Relaxed structures from a DFT study of the gas-phase oxidative addition Ir(Me-amd)(CO)2 + HI → IrH(Me-amd)I(CO)2; Me-amd: N,N'-dimethylacetamidinate

They can include metastable forms and fragments. Learned potentials proposed many of the starting structures.

A free molecule (6 C, 10 H, 1 I, 1 Ir, 2 N and 2 O atoms, singlet), relaxed in ωB97X-D3(BJ):
22
pbc="F F F"
Ir 0.074 1.571 -0.025
C 2.323 -0.677 -0.585
H 2.546 -1.722 -0.319
H 2.222 -0.609 -1.682
H 3.181 -0.061 -0.275
N 1.129 -0.208 0.073
C 0.059 -0.931 0.374
C -0.033 -2.423 0.315
H 0.931 -2.887 0.559
H -0.792 -2.8 1.013
H -0.317 -2.725 -0.706
N -0.932 -0.101 0.668
C -2.332 -0.432 0.765
H -2.479 -1.457 1.139
H -2.826 0.257 1.466
H -2.827 -0.344 -0.218
C -1.259 2.92 0.087
O -2.092 3.689 0.164
C 1.387 2.781 -0.675
O 2.205 3.463 -1.073
H 0.522 1.828 1.478
I -0.691 0.869 -2.545

The reactants' complex (6 C, 10 H, 1 I, 1 Ir, 2 N and 2 O atoms, singlet), relaxed in ωB97X-D3(BJ):
22
pbc="F F F"
Ir -0.591 0.73 -1.371
C -2.071 -1.003 0.95
H -2.159 -1.01 2.049
H -1.755 -2.008 0.618
H -3.07 -0.802 0.538
N -1.159 0.026 0.499
C 0.067 0.193 0.993
C 0.597 -0.498 2.208
H 1.486 0.007 2.605
H 0.876 -1.527 1.925
H -0.169 -0.554 2.993
N 0.759 0.993 0.186
C 2.191 1.186 0.257
H 2.467 2.037 -0.381
H 2.518 1.421 1.283
H 2.745 0.297 -0.095
C -2.081 0.316 -2.432
O -3.005 0.044 -3.046
C 0.299 1.519 -2.821
O 0.875 2.005 -3.68
I 0.994 -2.456 -1.551
H 0.186 -0.919 -1.725
